Calculated properties

According to HSE06, Ti₃AsN in P6₃/mmc, no. 194 has a density of states within about 0.2 eV of the Fermi level of 0.775 states/eV per atom. According to HISS, Cd₂Ag₂Ba₂S₅ in C2/m, no. 12 has a mean electron effective mass of 0.26 electron masses. At the OFR2 level, IrNaK₂H₆ in Fm-3m, no. 225 (-1.6% biaxial strain in the (110) plane) shows a calculated band gap of 2.73 eV. According to BEEF-vdW, bismuth oxysulfide in Pnnm, no. 58 (+1% uniaxial strain along [001]) has a calculated band gap of 0.94 eV. According to HSE06, AgIrCa₂C in P4/mmm, no. 123 has a lowest optical phonon at the zone centre (negative if imaginary) of 15.99 cm⁻¹. At the PBEsol level, Cu₅Rh in Cmmm, no. 65 (+5.4% shear strain between [100] and [001]) (remark: without LO-TO splitting) shows a highest zone-center phonon frequency of 277 cm⁻¹. According to MACE-MPA-0 (machine-learned potential), GaNi in Cmcm, no. 63 (remark: without LO-TO splitting) has a highest zone-center phonon frequency of 252 cm⁻¹. According to PET-OMat-S (machine-learned potential), CsRbCd2P2 in P-3m1 has a formation energy of -0.33 eV per atom. At the r2SCAN level, CaRhO6Cl in P312 (remark: without LO-TO splitting) shows a highest zone-center phonon frequency of 727 cm⁻¹. At the SevenNet-l3i5 (machine-learned potential) level, TaNb2Ru2N5 in P3m1 shows a lowest optical phonon at the zone centre (negative if imaginary) of -153.8 cm⁻¹. At the PBEsol level, inverse perovskite InLa₃O shows a volume of 25.2 Å³ per atom. At the MVS level, AlNbO4 in Cmmm shows a mean electron effective mass of 0.94 electron masses. According to G0W0+BSE, ordered Sc₀.₅Al₀.₅N in P3m1, no. 156 (-0.75% uniaxial strain along [11-20]) has a binding energy of the lowest direct exciton of 0.319 eV, an energy of the lowest bright exciton of 4.134 eV and a refractive index at 589 nm with excitons of 2.515. According to PBEsol, RhNaKRbH₆ in P3m1, no. 156 has a static dielectric constant of 6.2. At the r2SCAN level, Mo2AlSb3 in P-4m2 shows a resistivity times mean free path, ρλ (mean over directions) of 33.35 10⁻¹⁶ Ω m², a resistivity times mean free path, ρλ (in the basal plane) of 28.44 10⁻¹⁶ Ω m² and a resistivity times mean free path, ρλ (along c) of 50.94 10⁻¹⁶ Ω m². According to HSE06, InKCs₂Br₄ in P2/m, no. 10 has a calculated band gap of 3.78 eV.